formula & symmetry & case & method & result \\
\hline
monoclinic GaBrI2 & C2/m & at 1.5 GPa & HSE06+D3 & wavenumber of the lowest-lying optical phonon at the Brillouin zone centre (negative if imaginary) 26.82 cm-1 \\
monoclinic CdSnSiO5 & C2/c & -2.4% uniaxial strain along [001], other dimensions held & GGA-PBEsol & wavenumber of the lowest-lying optical phonon at the Brillouin zone centre (negative if imaginary) 13.15 cm-1; average ε∞ 3.845; directionally averaged long-wavelength refractive index 1.961 \\
AuAgCl6 & R-3 & -1.5% biaxial strain in the (0001) plane, other dimensions held & CHGNet 0.3.0 (machine-learned potential) & wavenumber of the lowest-lying optical phonon at the Brillouin zone centre (negative if imaginary) -109.1 cm-1 \\
monoclinic Cd2Si2AsP3 & C2 & on the lattice of Cd2Ge2AsP3 & GGA-PBEsol & wavenumber of the lowest-lying optical phonon at the Brillouin zone centre (negative if imaginary) 63.10 cm-1 \\